With RPBE//rev-vdW-DF2, we obtain for CH₃CH₂I* dissociation to CH₂CH₂I* + H* on PF₃/Ru(0001) with 2.9 PF₃ species/nm² (1.02 nm² cell) (remark: an adsorbed state may be short-lived) a reverse reaction barrier with respect to separately adsorbed products of 0.75 eV.
With LAK on r2SCAN geometries, we obtain for an O atom (neighbours Ga at 1.91 Å (which has 5 O), In at 2.19 Å (6 O), In at 2.20 Å (5 O), In at 2.23 Å (5 O); 2.5 Å from the defect) at interstitial H (charge -1; as H on metal; nearest metals In at 1.8 Å, In at 2.2 Å, Zn at 2.8 Å, In at 3.2 Å and Ga at 3.4 Å) in amorphous 3:2:1 indium-gallium-zinc oxide (remark: such values missed their lab check; a learned potential made the glass; usually not the lowest form at this charge) an oxygen-17 quadrupolar coupling C_Q of -1.63 MHz and an EFG asymmetry parameter η of 0.42.
With transition-state theory on RPBE//r2SCAN+rVV10, we obtain for the reaction AlCH3(g) + H* → AlH(CH3)* (insertion in a surface bond) at a surface N atom on H-covered AlN(0001̄) (H on three top atoms in four, 1.00 nm² cell) (remark: not checked against measurements) a decadic logarithm of the rate of passage over the barrier (s⁻¹ per empty site) starting from gas at 1 Torr and 1600 °C of 2.7, a base-10 logarithm of the forward reaction rate constant (s⁻¹) from the adsorbed complex at 1100 °C of 10.7, a base-10 logarithm of the forward reaction rate constant (s⁻¹) from the adsorbed complex at 1350 °C of 11.1 and a base-10 logarithm of the forward reaction rate constant (s⁻¹) from the adsorbed complex at 1600 °C of 11.4.
With DD-PBE0 on HSE06 geometries, we obtain for a substitutional C impurity at the O site neighboring a substitutional Ga impurity at the In site in c-indium oxide (charge +3, spin 1/2, on the In site with 6 O at a mean 2.19 Å, about C1 symmetry, nucleus: Ga with 3 O at 1.85 to 1.86 Å and 1 C at 1.91 Å, part of the defect, 3.31 Å from the atom with the most spin) (remark: probably depends on the cell's size) a ⁶⁹Ga quadrupolar coupling constant CQ of 37.9 MHz and an atomic spin population (Voronoi partitioning) of 0.031 electrons.
With HSE06, we obtain for a Ga dangling bond with N_3 back-bonding and an added F, near the Si₃N₄/GaN interface on the polar faces (0.6 Å into the GaN from interface 1, the Ga face, (0001), of GaN against Si3N4) (remark: one site in one model; the passivant also bonds to other atoms; this method missed its lab check) an isotropic HFCC (14N) of the atom with the largest spin population, charge state +1 of 27.3 MHz.
Calculations on the reaction HBr(g) → HBr(surface, split or whole) on initially bare MgO(100), after adsorbing 11.4 HBr per nm² (1.41 nm² cell) with rev-vdW-DF2//r2SCAN+rVV10 (remark: not checked against measurements; a rebuilt layer, which a real surface needn't reach) yield a mean differential reaction energy over the coverage step from 8.5 per nm² to this coverage of -0.47 eV.
Calculations on an O atom (neighbours Zn at 1.86 Å (which has 4 O), Zn at 1.89 Å (4 O), In at 2.10 Å (6 O)) in amorphous 2:1:2 indium-gallium-zinc oxide (defect-free, quenched sample 6, 1 eV broadening, energy scale calibrated to ZnO's measured peak) with r2SCAN with half a core hole (remark: not checked against measurements; a learned potential made the glass) yield an O K-edge absorption cross section at the 1st of 3 peaks of 0.88 Mb, a σ_peak (O K-edge, 2nd of 3 peaks) of 0.86 Mb and a σ_abs at the 3rd of 3 O K-edge peaks of 0.54 Mb.
With transition-state theory on r2SCAN+rVV10, we obtain for the etch step (*Ge)SiH(OH)2 + H2O(g) → *GeH + SiH(OH)3(g) (H2O breaking the last Si-Ge back bond) on Ge(111), with one H on each top Ge atom (1.25 nm² cell) (remark: this method missed its lab check on barriers) a log base 10 of the number of barrier crossings per second per open site from the gas at 25 °C and 1 Torr of -9.9, a log base 10 of the number of barrier crossings per second per open site from the gas at 250 °C and 1 Torr of -4.7, a log base 10 of the number of barrier crossings per second per open site from the gas at 600 °C and 1 Torr of -1.9, a log10 k (k in s⁻¹, reaction from the adsorbed state, 25 °C) of -6.2, a log10 k (k in s⁻¹, reaction from the adsorbed state, 250 °C) of 1.7 and a log10 k (k in s⁻¹, reaction from the adsorbed state, 600 °C) of 5.8.
Calculations on Sn substituting for Ru at the Σ5 (310)[001] symmetric tilt grain boundary in CsCl-type RuAl (one solute atom per 0.84 nm²) with r²SCAN (remark: not checked against measurements) yield a solute segregation energy to the energetically preferred site from a substitutional site in bulk RuAl (negative if bound) of -0.87 eV.
Calculations on P on the In site in zincblende indium phosphide (charge +1, spin 1/2, about C3v symmetry, nucleus: In with 4 P at 2.55 to 2.57 Å, 2.57 Å from the atom with the most spin, mean of 3 alike) with HSE06 (remark: its structure isn't quite that of the measured centre) yield an atomic spin population (Voronoi partitioning) of 0.018 electrons, a spin-up minus spin-down p occupation in the atom's PAW sphere of 0.004 electrons and a d contribution to the site's PAW-sphere spin magnetisation of 0.007 electrons.
Calculations on SiH₃N(CH₃)₂* → N(CH₃)₂* + SiH₃* on the (111) face of NiSi, Ni/Si-terminated, with 1.7 CH₂CHCH₂ nm⁻² preadsorbed (1.16 nm² cell) with harmonic transition-state theory on rev-vdW-DF2 (remark: this method missed its lab check on clean surfaces' barriers; may be too fast, as any rise to the separated fragments isn't counted) yield a log10 γ (reaction probability per gas-phase collision with the surface, no blocking by the layer, 300 °C) of -0.2.
With r2SCAN on r2SCAN+rVV10 geometries, we obtain for reacted hexafluoroacetylacetone (enol) (inserted into a surface Si-Si bond) on Si(100)-(2×1):H,NH₂ with one of each on every dimer and all NH₂ along the same edge of the row (coverage 0.85 per nm²) (remark: other products may be lower) a change in vacuum level on adsorption (after minus before) of 0.60 eV.